Computed values

Task: estimate the r2SCAN+DMFT at 600 K with a fixed double counting result for monoclinic Mn3WB4 (space group Pm).
Answer: magnetic ions' share of the states at the poorer edge of the gap by DMFT, taken as 0 if there is no gap or a wide band sets it 0.00 % and mean lasting moment of the Mn atoms by DMFT 1.33 μB

Task: estimate the r2SCAN result for the (111) surface of CrB-type VB (space group Cmcm).
Answer: surface energy 3.50 J/m2

Task: estimate the r2SCAN result for monoclinic Al3YN4(31-3) surface (space group Cm).
Answer: surface energy 1.32 J/m2

Q: What does r2SCAN give for orthorhombic HfPbS3 (space group Pnma)?
A: The shear modulus is 21 GPa and the Young's modulus is 51 GPa.